Simulation summary

Formula; Symmetry; Method; Result
C14H20N2O2S; P21; r2SCAN+rVV10; "number of electrons in occupied 2p states per N atom 4.0; band center ε_2p − E_VBM of occupied N states -4.18 eV; number of electrons in occupied 3p states per S atom 1.5; band center ε_3p − E_VBM of occupied S states -6.92 eV"
Na3CrV2Se6; C2/m; r2SCAN; "energy above hull (E_hull) 3 meV per atom; cohesive energy per atom 3.73 eV atom⁻¹; D_calc 4.61 g/cm³"
GdO6PaRa2; Fm-3m; r2SCAN; "first-neighbor distance r(Pa–O) 2.18 Å; first-neighbor distance r(Gd–O) 2.29 Å; first-neighbor distance r(Ra–O) 3.16 Å"
CsF5Np; C2/c; r2SCAN; magnetic moment 0.00 μB/atom
Au2SnZn2; P4/mbm; r2SCAN; "reflectance at 450 nm 80 %; reflectance at 550 nm 80 %; reflectance at 633 nm 84 %; reflectance at 650 nm 83 %"
Au4BaLa; I-4m2; r2SCAN; product of resistivity and electron mean free path along the least favourable axis 23.3 ×10⁻¹⁶ Ω m²
Cr2F2Li3O8P2; P-1; r2SCAN+U; "average Bader charge of Li 0.91 e; average Bader charge of Cr 1.78 e; average Bader charge of P 3.89 e; average Bader charge of O -1.55 e; average Bader charge of F -0.82 e"
Co2LaY3; C2/m; r2SCAN; V/N 26.5 Å³ per atom
La2Na3Te6U; C2/m; r2SCAN+rVV10; "electron effective mass m_e* at 21° to [101] 0.45 mₑ; m_e*[010] 0.47 mₑ; electron effective mass m_e* at 21° to [10−1] 0.55 mₑ"
F6Mn2Na4O7P2; P2/c; r2SCAN+U; Curie-Weiss temperature θ_CW -8.5 K
PbBi6S10; R-3m; r2SCAN+rVV10; electron mass m* in the basal (ab) plane 0.18 mₑ
Co2MnO6; P-1; r2SCAN+U+rVV10; "m*_e (∥ layers) 5.0 mₑ; electron DOS mass m_de 9.8 mₑ; electron effective density of states (Nc) at 300 K 7.7e+20 cm^-3; energy separation to the next conduction band of the same spin 0.19 eV; m_h 2.1 mₑ; hole mass m_h along the layers 2.6 mₑ"
LaHgTc2O8; P-3m1; r2SCAN+rVV10; "number of electrons in occupied 4d states per Tc atom 4.3; normalized first moment of the occupied Tc 4d projected density of states about E_F -7.31 eV; number of electrons in occupied 2p states per O atom 4.7; normalized first moment of the occupied O 2p projected density of states about E_F -5.21 eV"
AgCu3In; C2/m; r2SCAN; "absorption cross section per unit volume of a small sphere in water from 400 to 700 nm 19 μm²/μm³; absorption cross section per unit volume of a small sphere in water from 700 to 1350 nm 2.5 μm²/μm³"
Cu2GaPt; P4/mmm; r2SCAN; theoretical bandgap 0.00 eV
Br3La6PSi2; C2/m; r2SCAN+rVV10; "unscreened plasma energy of the conduction electrons 3.39 eV; minimum unscreened ħω_p over polarizations 2.43 eV; ħω of the lowest plasmon 10.34 eV; solar absorptance of an opaque sample 60 %; visible light transmittance of a 10 nm film 59 %; width of the hyperbolic region 0.21 eV"